Formula; Symmetry; Case; Functional; Computed widest gap near the Fermi level [eV]; Computed gap between filled and empty levels [eV]; observed
In3Sc2YN6; Pmm2; arsenic incorporated on the nitrogen sublattice (site 3 of 6), 1 in 12; DFT-HSE06; 1.146; 1.146; -
InAgTe2; P-4m2; neutral tellurium monovacancy, 32-atom cell; DFT-HSE06; 0.868; 0.868; undoped InAgTe2 (chalcopyrite, I-42d): band gap = 0.95 eV